Simulation summary

| Compound | Space group | System | Method | Remark | Result |
|---|---|---|---|---|---|
| Y2RhGa3 | Cm | (100) surface, ending in half a plane of Y over Y and RhGa | r2SCAN | - | work function Φ 2.96 eV |
| (010) Ca2Bi2O5 surface | P-1 | terminated by CaBi over BiO | r2SCAN | - | energy of occupied surface states above the valence band maximum 0.64 eV; mean in-plane tensile surface stress 0.5 N/m |
| (110) Fe2GeO4 surface | I41/a | terminated by half a plane of Fe2O4 over Ge, from the bulk band edges | r²SCAN+U | - | electron affinity (EA) 4.65 eV |
| orthorhombic Pt3Si | - | isolated Sb impurity | r2SCAN | it replaces Si; with a chemical potential of -2.41 eV for the replaced atom | enthalpy of solution from the pure element -0.33 eV |
| Zn(V0.75Cr0.25)2O4 | I41/a | randomly substituted solid solution | HSE06 | - | computed band-gap energy 2.82 eV |
| BaLa2PtO5 | P4/mbm | V_Pt, in the growth that favours it most | r²SCAN with HSE06 band edges | further charges may be stable | formation energy (EF = Eg/2) 0.03 eV |
| ordered InSb0.125As0.875 | F-43m | isolated Y impurity | r²SCAN+rVV10 | it replaces In | E_sol at the solubility limit 1.56 eV; volume difference relative to the pure host 11.1 Å³ per solute atom |
| baddeleyite (ZrO2) | - | Y_Zr–Ca_Zr | HSE06 | the host may rearrange around Ca_Zr–Y_Zr(-1) | defect magnetic moment μ in the q = -1 state 0 μ_B |
| (001) ThCr2Si2-type BaCo2As2 surface | - | terminated by half a plane of Ba over As | r2SCAN | - | magnetization integrated within the sphere around each topmost Co atom 1.20 μ_B |
| Ba2PtGe | R3m | - | r²SCAN+rVV10 | - | cell volume per atom 38.2 Å^3/atom |
| rutile GeO2 | P42/mnm | Ga_Ge–Ga_Ge | PBE0 | - | trap level Et − Ev (0/1-) 0.68 eV; trap level Et − Ev (1-/2-) 1.18 eV |
| IrCuZn2 | P4/mmm | (100) surface, ending in half a plane of CuZn over IrZn | r2SCAN | - | specific surface energy 1.87 J/m2 |
| Pb0.867Cu0.133S | Fm-3m | randomly substituted solid solution | r²SCAN+rVV10 | The cell didn't keep the structure that is given, since its atoms moved up to 1.4 Å from their sites, so its values are those of a distorted form | average Pb–S bond length 2.97 Å; average Cu–S bond length 2.87 Å |
| Ba2BiInS5 | Cmc21 | Ba vacancy, site 4a at 0 0.13 0.37 | HSE06 | further charges may be stable | trap level Et − Ev (2+/2-) 0.79 eV; trap depth Ec − Et (2+/2-) 1.49 eV |
| ordered InAs0.75P0.25 | P-43m | - | r²SCAN+rVV10 | - | distance to the convex hull 3 meV/atom; atomisation energy per atom 3.27 eV/atom; D_calc 5.41 g/cm3 |
| Sr2IrO4 | I41/acd | isolated La impurity | r2SCAN | it replaces Sr; with a chemical potential of -4.46 eV for the replaced atom | enthalpy of solution from the pure element -6.41 eV |